[r2SCAN + T-matrix] BN [F-43m], Zn on B's site, charge -1 (remark: not checked against measurements; the defect's scattering is probably a little low; a charged defect's resonance can depend on the cell's size): lowest resonant phonon-scattering frequency (sharp or broad, from the scattering phase shifts) = 7.0 THz
[r2SCAN meta-GGA] O-site vacancy in amorphous quaternary Al–Sn–Zn–O, Al:Sn:Zn = 1:2:4, EF at the CBM, referenced to ½O2 (remark: a learned potential made the glass; not checked against measurements): standard deviation over sites of the formation energy (charge +2) = 0.74 eV, standard deviation over sites of the formation energy (charge 0) = 0.37 eV
[PBE0-D3(BJ)//ωB97X-D3(BJ)] reaction MoH2(C5H5)2 + TiCl4 → MoHCl(C5H5)2 + TiHCl3 in the gas phase (remark: not checked against measurements): reaction enthalpy at 298 K = 114.7 kJ/mol
[HSE06 on r2SCAN geometries] amorphous In-Ga oxide (In:Ga = 3:1), O atom (bonded to 3 Ga at 1.85 to 2.06 Å), defect-free, quenched sample 8 (remark: such values missed their lab check; a learned potential made the glass): quadrupole coupling C_Q of ¹⁷O = 5.24 MHz
[PBEsol on HSE06 geometries] alpha-Al2O3 [R-3c], germanium–magnesium defect pair (Ge_Al–Mg_Al), charge -1, spin 1/2, about C3 symmetry, nucleus: Ge with 6 O at 2.02 to 2.04 Å, part of the defect and with the most spin (remark: this charge is never the stable one; the isotropic part lacks core polarization): isotropic ⁷³Ge hyperfine coupling a = -1438 MHz, axial ⁷³Ge hyperfine coupling b (A∥ = a + 2b) = -1.61 MHz
[CCSD(T)//ωB97X-D3(BJ)] gas-phase dissociative electron attachment e⁻ + SnH(NMe2)2 → Sn(NMe2)2 + H⁻ (remark: not checked against measurements): thermochemical threshold energy at 0 K = 0.39 eV
[HSE06 on r2SCAN geometries] a-InZnO (In:Zn = 1:2), O atom (bonded to 2 In and 2 Zn at 1.96 to 2.34 Å), defect-free quenched configuration #7 (remark: such values missed their lab check; a learned potential made the glass): quadrupole coupling C_Q of ¹⁷O = -1.30 MHz
[transition-state theory on r2SCAN+rVV10] amorphous Al3O3N, reaction Al-O + NH3 → Al-NH2 + H-O of one molecule with one Al-O bond, at one 1.78 Å bond picked for a low transition state and for a low product, with the attacked Al bonded to 4 O and 1 N, and the leaving O to 3 Al at angles of 131° and 134° to the bond (remark: not checked against measurements; a learned potential made the glass; other bonds change too; the search is unsure in glasses with a metal; the attacked bond doesn't fully break; no tunnelling or back reaction): log10 of the rate per bond in s⁻¹ (in equilibrium with the gas at 1 bar, 400 °C) = -4.2, log10 of the rate per bond in s⁻¹ (in equilibrium with the gas at 1 bar, 900 °C) = -0.4
[r2SCAN+rVV10] a C dangling bond (backed by three Si) near the interface of SiO2 on the polar faces of 4H-SiC, 0.8 Å into the 4H-SiC from interface 2, the C face, (000-1), of 4H-SiC against SiO2, total charge 0, reaction: C-H + HF → C-F + H2 (remark: one path at one site in one model; an end point may not be fully relaxed; not checked against measurements): forward barrier = 4.99 eV, reverse barrier = 2.86 eV, reaction energy (final less initial state) = 2.13 eV
[ωB97X-D3(BJ)] gas-phase oxidative addition CuCp + HI → CuHCpI (remark: a species has a lower, rearranged form; a species is a high-lying triplet, not what would really form): reaction entropy at 298 K and 1 bar = -89.8 J/(mol K), zero-point contribution to the reaction enthalpy = -2.7 kJ/mol
[r2SCAN-D4/SMD//B3LYP-D4] the aqueous cleavage of the Ti-O bond of Ti(OH)F2-OTi(OH)3 (a cluster model of TiO2) by H3PO4, 3 further explicit waters, etchant at 1 mol/L, a second alternative to the lowest path found, a path on which the metal first binds the new group (remark: this method missed its lab check; the metal has fewer neighbors than in many solids, so may react far more easily than its film; the metal may hold too few waters; ωB97M-V's barriers on metals are below measured ones; forms with a further bridge, which can be much lower, were left out): Gibbs energy barrier at 25 °C (largest rise from the reactants or any minimum reached first) = 70.1 kJ/mol
[r2SCAN meta-GGA] substitutional H on an O site in amorphous indium niobium oxide (In/Nb = 5/1), n = 6 electron-trap sites, EF = E_CBM (remark: a learned potential made the glass; not checked against measurements; single trapped electrons weren't searched, and may be lower in hybrids): share of sites whose stable charge is +1 = 100 %
[ωB97X-D3(BJ)] reactant complex of the gas-phase protolysis ScCp2Cl + CH3CH2OH → Sc(CH3CH2O)Cp2 + HCl, multiplicity: singlet: Sc-Cl distance (bond that the reaction breaks) = 2.44 Å, Sc-Cl Mayer bond order (bond that the reaction breaks) = 0.89, H-O distance (bond that the reaction breaks) = 0.97 Å, H-O Mayer bond order (bond that the reaction breaks) = 0.89, Sc-O distance (bond that the reaction forms) = 2.28 Å, Sc-O Mayer bond order (bond that the reaction forms) = 0.34
[transition-state theory on r2SCAN+rVV10] anatase TiO2(101) without adsorbates, reaction N2H4 → NHNH2* + H* (dissociative adsorption), 1.16 nm² supercell (remark: this method missed its lab check on barriers; a higher saddle may lie on the way): log10 of the rate of crossing the barrier in s⁻¹ (from the gas at 1 Torr, per free site, 400 °C) = 4.1, log10 of the rate constant of crossing the barrier in s⁻¹ (from the adsorbed state, 100 °C) = -0.8, log10 of the rate constant of crossing the barrier in s⁻¹ (from the adsorbed state, 200 °C) = 1.9, log10 of the rate constant of crossing the barrier in s⁻¹ (from the adsorbed state, 300 °C) = 3.7, log10 of the rate constant of crossing the barrier in s⁻¹ (from the adsorbed state, 400 °C) = 4.9
[HSE06 ΔSCF] Al2O3-covered, cation-terminated In0.5Ga0.5As(001), Ga atom (bonded to 1 O at 1.83 Å and 2 As at 2.45 to 2.47 Å; 3.2 Å from the defect's centre; 0.6 Å into the In0.5Ga0.5As from the interface) at an O vacancy (charge +2; 0.8 Å into the amorphous Al2O3 from the interface) in a stack (remark: atoms' shifts narrowly missed their lab check; one small model of the interface; the alloy is an ordered stand-in; atoms move off their sites): core-level Ga 2p binding-energy shift (relative to the same atom without the defect) = 0.53 eV
[r2SCAN+rVV10 + harmonic transition-state theory on rescaled rev-vdW-DF2 geometries and vibrations] N diffusion toward the bulk at the Al-terminated Al3Ta(110) surface, weakest-bound of 3 N adatoms per supercell (4.3 atoms/nm²), from its preferred subsurface site in the top 2.15 Å to its preferred site 2.15 to 5 Å below the surface, others still adsorbed (remark: not checked against measurements): log10 of the rate constant in s⁻¹ (200 °C) = -6.3, log10 of the rate constant in s⁻¹ (300 °C) = -2.9, log10 of the rate constant in s⁻¹ (400 °C) = -0.5